Simulation summary

r²SCAN molecular dynamics predicts that one impact of a neutral 5 eV Cl atom on Si(100)-(2×1):F with one F per dimer Si atom (incident along the normal, on a line that passes 1.31 Å from Si 2.5 Å below the top and 0.63 Å from Si 3.9 Å below the top, slab at 0 K, at the moment of the greatest force on the projectile) (remark: the total energy wasn't well conserved; one trajectory, not a mean) has a kinetic energy of the projectile of 1.88 eV.
r²SCAN molecular dynamics gives one impact of a neutral 15 eV Ar atom on uncovered (-111) face of HfO2 in the monoclinic phase (θ = 0° from the surface normal, impact parameter b = 0.80 Å (O, depth 1.2 Å) and 1.59 Å (Hf, depth 1.2 Å), T_slab = 0 K, depth = 0 at the topmost host atom, negative above) (remark: the total energy wasn't well conserved; one trajectory, not a mean) a kinetic energy of the projectile (at 1.3 fs) of 15.03 eV, a kinetic energy of the projectile (at 8.9 fs) of 15.05 eV, a kinetic energy of the projectile (at 16.6 fs) of 14.91 eV, a kinetic energy of the projectile (at 24.3 fs) of 13.70 eV, a kinetic energy of the projectile (at 32.9 fs) of 8.16 eV and a kinetic energy of the projectile (at 41.6 fs) of 1.56 eV.
r²SCAN molecular dynamics predicts that one impact of a neutral 15 eV He atom on uncovered W(100) substrate (target at 0 K, bombarded at normal incidence, line of incidence 1.27 Å from W in the surface plane and 1.01 Å from W 1.5 Å beneath it, depth zero at the highest host atom, negative on the vacuum side) (remark: one trajectory, not a mean) has a kinetic energy of the projectile (at 0.5 fs) of 14.96 eV, a kinetic energy of the projectile (at 2.9 fs) of 14.84 eV, a kinetic energy of the projectile (at 5.3 fs) of 14.55 eV, a kinetic energy of the projectile (at 7.8 fs) of 13.77 eV, a kinetic energy of the projectile (at 10.4 fs) of 10.82 eV and a kinetic energy of the projectile (at 13.5 fs) of 9.00 eV.
r²SCAN molecular dynamics predicts that one impact of a neutral 5 eV H atom on uncovered Cu(111) substrate (incident at 90° to the surface plane, undeflected path 0.71 Å from one Cu and 1.90 Å from a second, both in the topmost layer, target temperature 0 K, depth increasing inward from the highest host atom) (remark: the total energy wasn't well conserved; one trajectory, not a mean; leaves out the loss to the electrons, which may be larger) has a kinetic energy of the projectile (at 0.3 fs) of 5.09 eV, a kinetic energy of the projectile (at 2.2 fs) of 6.06 eV, a kinetic energy of the projectile (at 4 fs) of 7.11 eV, a kinetic energy of the projectile (at 5.8 fs) of 5.27 eV, a kinetic energy of the projectile (at 6.7 fs) of 3.32 eV and a kinetic energy of the projectile (at 8 fs) of 5.90 eV.
r²SCAN molecular dynamics predicts that one impact of a neutral 6.8 eV Xe atom on uncovered Pt(111) substrate (approach at 45° from perpendicular, extrapolated incoming path passing two first-layer Pt atoms at 1.31 and 1.61 Å, target temperature 0 K, depth increasing inward from the highest host atom) (remark: one trajectory, not a mean) has a kinetic energy of the projectile (at 129.2 fs) of 3.44 eV, a kinetic energy of the projectile (at 135 fs) of 3.26 eV, a kinetic energy of the projectile (at 191.3 fs) of 4.15 eV, a kinetic energy of the projectile (at 243.1 fs) of 4.34 eV, a kinetic energy of the projectile (at 294.7 fs) of 4.29 eV and a kinetic energy of the projectile (at 346.7 fs) of 4.24 eV.
r²SCAN molecular dynamics predicts that one impact of a neutral 35 eV Ar atom on two-dimensional MoS2 monolayer (at normal incidence, aiming point 0.1 Å from the center of the largest gap between surface atoms, line of incidence 1.73 and 1.87 Å from two surface S atoms, substrate at 0 K, depths relative to the highest substrate atom, positive into the substrate) (remark: one trajectory, not a mean) has a kinetic energy of the projectile (at 37.4 fs) of 9.25 eV, a kinetic energy of the projectile (at 70.7 fs) of 0.64 eV, a kinetic energy of the projectile (at 159.7 fs) of 3.09 eV, a kinetic energy of the projectile (at 198 fs) of 8.58 eV and a kinetic energy of the projectile (at 217.9 fs) of 9.06 eV.
r²SCAN molecular dynamics predicts that one impact of a neutral 5 eV F atom on rearranged form of amorphous SiO2 with F (incident along the normal, aimed at a point 0.1 Å from the highest Si atom, on a line that passes 0.89 Å from F 0.8 Å above the top and 0.10 Å from Si 0.4 Å below the top, slab at 0 K, depths below the host's highest atom, negative above it) (remark: one trajectory, not a mean; a learned potential made the glass) has a kinetic energy of the projectile (at 71.3 fs) of 0.11 eV, a kinetic energy of the projectile (at 106.9 fs) of 0.36 eV, a kinetic energy of the projectile (at 145.9 fs) of 0.17 eV, a kinetic energy of the projectile (at 184.9 fs) of 0.32 eV and a kinetic energy of the projectile (at 223.9 fs) of 0.06 eV.
r²SCAN molecular dynamics predicts that one impact of a neutral 50 eV Ar atom on rearranged form of amorphous Si3N4 with F and NH (incident along the normal, on a line that passes 1.77 Å from H 0.7 Å above the top and 1.30 Å from N at the top, slab at 0 K, depths below the host's highest atom, negative above it) (remark: the total energy wasn't well conserved; one trajectory, not a mean; a learned potential made the glass) has a kinetic energy of the projectile (at 0.8 fs) of 50.01 eV, a kinetic energy of the projectile (at 5 fs) of 49.84 eV, a kinetic energy of the projectile (at 9.2 fs) of 48.63 eV, a kinetic energy of the projectile (at 13.5 fs) of 43.73 eV, a kinetic energy of the projectile (at 18.2 fs) of 34.73 eV and a kinetic energy of the projectile (at 23.7 fs) of 19.10 eV.
r²SCAN molecular dynamics gives one impact of a neutral 5 eV Ar atom on graphite(0001) (incident at 60° from the normal, on a line that passes 1.80 Å from C at the top and 0.95 Å from C at the top, slab at 0 K, at the moment of the greatest force on the projectile) (remark: the total energy wasn't well conserved; one trajectory, not a mean) a kinetic energy of the projectile of 3.93 eV.
r²SCAN molecular dynamics gives one impact of a neutral 5 eV H atom on uncovered Mo(110) substrate (incident along the normal, on a line that passes 0.87 Å from Mo at the top and 0.84 Å from Mo 2.1 Å below the top, slab at 0 K, at the moment of the greatest force on the projectile) (remark: the total energy wasn't well conserved; one trajectory, not a mean; leaves out the loss to the electrons, which may be larger) a kinetic energy of the projectile of 3.88 eV.